First-principles data

Compound, Symmetry, Case, Method, Remark, IP [eV]
α-Mg2C3, -, "(100) surface plane, slab thickness = 13.2 Å", HSE06, -, 5.18
Cd2SSe, I4_1/amd, "(110) surface plane, slab thickness = 3.9 Å", HISS, doubtful: this k-mesh is coarse for a metal, 6.15
CoVS3, P21/m, "(100) surface, 11.6 Å film", GAM, -, 5.61
Ba2CdBi2, Cmc2_1, "(100) surface plane, slab thickness = 5.0 Å", r2SCAN, -, 2.77
MnS2, R-3m, "sheet, 2 layers", HSE06, -, 5.98
NaBeP, P4/nmm, "(100) surface plane, slab thickness = 11.2 Å", PBEsol, -, 3.67
Ga3Al2P2Sb3, Cm, "(010) surface plane, slab thickness = 8.3 Å", N12-SX, -, 5.16
KAuCl4, P2_1/c, "(001) surface plane, slab thickness = 6.0 Å", HSE06, -, 7.89
MgZn2Te3, Cmc21, "(010) surface, 11.4 Å film", HISS, -, 6.05
Li2ZnSi, P6_3/mmc, "(0001) surface plane, slab thickness = 4.1 Å", MS-PBEl, -, 1.79
InAl2P2Sb, P3m1, "(11-20) surface plane, slab thickness = 6.1 Å", LDA, -, 5.15
SrCaZn2Si2, P-3m1, "(11-20) surface plane, slab thickness = 4.2 Å", HISS, -, 3.06
Mg2PbS3, -, "(11-20)-oriented film, slab thickness of about 8 Å, indexed in the ordered cell, Pb atoms nearest the surface replaced with Hg", PBEsol, -, 5.92
GeSi3, P-4m2, "(100) surface plane, hydrogen-terminated film, 13.6 Å thick", LDA, -, 4.43
Pb4SSeTe2, C2/m, "(010) surface plane, slab thickness = 8.8 Å", r2SCAN, -, 4.88
CrSCl, Pmmn, "2D sheet, N = 2 layers", r2SCAN+rVV10, -, 6.80
AgZnGaTe3, Cm, "(010) surface plane, slab thickness = 4.3 Å", HSE06, -, 5.69
Sr2Ca2SbBiO, I4mm, "(100) surface plane, slab thickness = 4.8 Å", PBEsol, -, 3.05
Y2LuScO6, P-6m2, "(11-20) surface plane, slab thickness = 5.4 Å", HSEsol+SOC, -, 5.31
Zn2ZrF8, C2/m, "(110) surface plane, slab thickness = 11.2 Å", PBEsol, -, 8.75
SrAuAs, P6_3/mmc, "(11-20) surface plane, slab thickness = 6.7 Å", HISS, -, 4.30
Hf3PtSe8, C2/m, "2D sheet, 1 ML", r2SCAN+D3(BJ)-ATM, -, 5.66
CdHg3Te4, R3m, "(11-20) surface plane, slab thickness = 4.6 Å", HISS, -, 5.75
Pb4Se3Te, Imm2, "(100) surface, 15.5 Å film", LDA, -, 4.69
Ga6P5As, P31m, "(10-10) surface plane, slab thickness = 5.8 Å", r2SCAN, -, 5.81
Na2Cu2ZrS4, C2/m, "(010) surface, 5.5 Å film", PBEsol, -, 3.75
MgFeF4, C2/c, "(001) surface plane, slab thickness = 5.3 Å", r2SCAN+rVV10, -, 4.42
MgSnBi2, I-42d, "(110) surface, 11.9 Å film", PBEsol+D3(BJ), -, 4.33
RbAlO2, I-42d, "(110) surface plane, slab thickness = 4.0 Å", HSE06, -, 5.40
thenardite-type Cd2SiO4, -, "(001) surface plane, slab thickness = 5.9 Å", r2SCAN, -, 7.02
BiInSb2Se6, Cm, "2D sheet, 1 ML", SCAN+rVV10, doubtful, 5.61
BaMnP2S8, P-3, "(10-10) surface plane, slab thickness = 10.0 Å", r2SCAN+rVV10, -, 6.00